Computed values

At the LDA level, AlBNSb [R3m] shows a single-crystal elastic constant C13 of 57.68 GPa, a single-crystal elastic constant C33 of 272.0 GPa, a single-crystal elastic constant C44 of 36.71 GPa, a Hill-averaged Poisson ratio of 0.287, a longitudinal wave velocity of the polycrystalline aggregate of 6.285 km/s and a transverse acoustic velocity vT in polycrystalline form of 3.437 km/s.

At the PBEsol level, YScAl2N4 [R-3m] shows a single-crystal elastic constant C13 of 96.59 GPa, a single-crystal elastic constant C33 of 463.3 GPa, a single-crystal elastic constant C44 of 123.0 GPa, a Hill-averaged Poisson ratio of 0.251, a longitudinal wave velocity of the polycrystalline aggregate of 8.927 km/s and a transverse acoustic velocity vT in polycrystalline form of 5.151 km/s.

According to PBEsol, ZrHfN2 [R-3m] (lattice fixed to that of ZrTiN2) has a single-crystal elastic constant C13 of 316.9 GPa, a single-crystal elastic constant C33 of 579.3 GPa, a single-crystal elastic constant C44 of 297.8 GPa, a Hill-averaged Poisson ratio of 0.282, a longitudinal wave velocity of the polycrystalline aggregate of 7.625 km/s and a transverse acoustic velocity vT in polycrystalline form of 4.199 km/s.

According to PBEsol, breithauptite (nickel antimonide) [P63/mmc] has a single-crystal elastic constant C13 of 90.01 GPa, a single-crystal elastic constant C33 of 199.6 GPa, a single-crystal elastic constant C44 of 70.19 GPa, a Hill-averaged Poisson ratio of 0.309, a longitudinal wave velocity of the polycrystalline aggregate of 4.792 km/s and a transverse acoustic velocity vT in polycrystalline form of 2.519 km/s.